Sr4MnP4 (P42/nmc) / HSE06 hybrid DFT / calculated electronic band gap: 0.0 eV